| Crystal | Space group | Theory | Result | lab value |
|---|---|---|---|---|
| orthorhombic Sr-Pb compound Sr₂Pb | Pnma | r2SCAN | m_h* along a 0.11 m_0; hole effective mass along the b axis 1.6 m_0; m_h* along c 1.8 m_0 | - |
| monoclinic K₃TlS₃ (potassium thallium sulfide) | C2/m | r²SCAN+rVV10 | effective mass of holes in the [101] direction 1.9 m_0; hole effective mass along the b axis 9.3 m_0; effective hole mass 7° away from the [101̄] direction 15 m_0 | - |
| Rb3FeCl5 | I422 | r²SCAN+U+rVV10 | avg. Bader charge (Rb) 0.87 e; avg. Bader charge (Fe) 1.30 e; avg. Bader charge (Cl) -0.78 e | - |
| orthorhombic Mg-Zn-Ga compound Mg₂ZnGa | Amm2 | r2SCAN | CIE L* 89; a* 1; CIELAB b* -3; CIELAB chroma 3 | - |
| tetragonal KSrOsO₄ (potassium strontium osmium oxide) | I4mm | r2SCAN | valence-band hole effective mass within the ab plane 2.0 m_0; m_h* along c 4.2 m_0 | - |
| tetragonal W₂SiP | P4mm | r2SCAN | interband ε_2 at 3 eV 17; interband ε_2 at 5 eV 18 | - |
| PbTe5O11 | C2/c | r2SCAN | 6s-projected electron count per Pb site in the occupied bands 1.9; Pb 6s-band center vs. VBM (occupied states) -5.35 eV; 6p-projected electron count per Pb site in the occupied bands 0.9; Pb 6p-band center vs. VBM (occupied states) -3.09 eV; 5s-projected electron count per Te site in the occupied bands 1.4; Te 5s-band center vs. VBM (occupied states) -8.31 eV | - |
| tetragonal Sc-Cu-Au compound ScCu₂Au | I4/mmm | r2SCAN | density of states at the Fermi level with spin-orbit coupling 0.36 per eV per atom | - |
| monoclinic NiMn₄O₈ (nickel manganese oxide) | C2/m | HSE06 | largest unsigned sphere-projected magnetic moment among manganese sites 3.32 μB; largest unsigned sphere-projected magnetic moment among nickel sites 1.68 μB | - |
| orthorhombic Ta-W-Pd compound Ta₄W₃Pd | Pmmm | r2SCAN | average Bader volume of Ta 14.6 Å^3; average Bader volume of W 18.9 Å^3; average Bader volume of Pd 18.5 Å^3 | - |
| orthorhombic Na₂V₃O₅(PO₄)₂ | Pccn | HSE06 | largest unsigned sphere-projected magnetic moment among vanadium sites 0.67 μB | - |
| monoclinic Ca-Pt-Cu compound Ca₂PtCu | P2₁/m | r2SCAN | stiffness matrix element C11 85.6 GPa; stiffness matrix element C12 43.4 GPa; stiffness matrix element C13 32.6 GPa; stiffness matrix element C22 90.9 GPa; stiffness matrix element C23 40.0 GPa; stiffness matrix element C33 77.3 GPa | - |
| monoclinic InS₂BrO₈ | C2/m | r2SCAN | volume per atom 16.4 Å3/atom | - |
| Y3NiPt2Sn3 | P-62m | r2SCAN | R(450 nm) 44 %; R(550 nm) 47 %; R(633 nm) 55 %; R(650 nm) 56 % | - |
| CaZrS3 | Pnma | r2SCAN | electron DOS effective mass 2.4 m_0; 300 K effective density of conduction-band states N_C 9.2e+19 cm^-3; energy difference between the first and second conduction bands 0.00 eV; m_h* 0.97 m_0; valence band DOS mass 1.4 m_0; effective density of states for holes at T = 300 K 4.2e+19 cm^-3 | - |
| tetragonal Ba-Mg-Al compound BaMgAl | I4/mmm | r2SCAN | D(E_F) 0.59 per eV per atom | - |
| monoclinic PbMg(SO₄)₂ | C2/m | r2SCAN | zz component of the Pb electric-field-gradient tensor in its principal axis system -16.9 ×10²¹ V/m²; EFG asymmetry (Pb) 0.00; zz component of the Mg electric-field-gradient tensor in its principal axis system -0.88 ×10²¹ V/m²; EFG asymmetry (Mg) 0.02; Mg quadrupolar coupling constant C_Q (absolute value) 4.25 MHz; highest zero-field quadrupole resonance frequency of the Mg nuclei 1.28 MHz | - |
| trigonal InAlF₆ (indium aluminum fluoride) | P3̄1c | r2SCAN | electron DOS effective mass 0.60 m_0; 300 K effective density of conduction-band states N_C 1.2e+19 cm^-3; energy difference between the first and second conduction bands 1.25 eV; m_h* 11 m_0; valence band DOS mass 12 m_0; effective density of states for holes at T = 300 K 9.9e+20 cm^-3 | - |
| hexagonal Ho-Ga compound HoGa₃ | P6₃/mmc | r2SCAN | plasma energy 5.04 eV; RMS Fermi velocity 8.39 ×10⁵ m/s; figure of merit ρ_0λ 17.3 ×10⁻¹⁶ Ω m²; min. plasma freq. 4.66 eV; largest principal value of ω_p 5.72 eV; figure of merit ρλ along the optimal transport axis 14.2 ×10⁻¹⁶ Ω m² | - |
| hexagonal TiTaB₄ (titanium tantalum boride) | P6/mmm | r2SCAN | heat of formation -0.93 eV per atom | - |
| La2ScAg2 | P4/mbm | r2SCAN | 4d-projected electron count per Ag site in the occupied bands 9.7; Ag 4d-band center vs. E_F (occupied states) -5.33 eV | - |
| tetragonal LaFeB (lanthanum iron boride) | P4/nmm | r²SCAN+rVV10 | largest local spin moment inside an integration sphere 1.84 μB | - |
| normal spinel magnesium indate | - | HSE06 | theoretical energy gap 3.54 eV | - |
| inverse spinel NFO | P4₁22 | r²SCAN+U | energy above the ground-state hull 0.0 meV atom⁻¹; density 5.34 g cm⁻³ | NiFe2O4 (spinel, Fd-3m): density 5.38 g/cm³ (X-ray density) |